Simulation summary

| crystal | system | method | remark | result |
|---|---|---|---|---|
| gaseous RuCl2Br | name: bromodichlororuthenium | ωB97M-V//ωB97X-D3(BJ) | - | Ru 4d share of the extra electron's orbital in the relaxed anion 84 %; Ru 5s share of the extra electron's orbital in the relaxed anion 11 %; root-mean-square radius of the extra electron's orbital in the relaxed anion 1.2 Å |
| amorphous InGaZnO4 | O atom (bonded to 2 Ga and 1 Zn; 3.49 Å from the defect) at an O vacancy (charge +2; the missing O was bonded to 1 Ga and 2 Zn; nearest metals Zn at 2.0 Å, Zn at 2.0 Å, Ga at 2.6 Å, Ga at 2.9 Å and In at 3.7 Å) | LAK on r2SCAN geometries | such values missed their lab check; a learned potential made the glass; includes a lasting rearrangement of the glass | quadrupole coupling C_Q of ¹⁷O 4.22 MHz |